CoPtGeSi in Pmc21 was studied in DFT (LDA) (remark: doubtful: it includes the strain energy of another functional's geometry), where its ΔHf equals -0.6 eV/atom.
MoPt3 in #139 was studied in rMS-RPBEl, where its ΔHf equals -0.3 eV/atom.
C3GePb3Sn in #160 was studied in r2SCAN+SOC, where its ΔHf equals 1.1 eV/atom.
Within LAK, AuCuO4Pb2 in #123 (remark: doubtful: it includes the strain energy of another functional's geometry) is found to have a ΔHf of -0.9 eV/atom.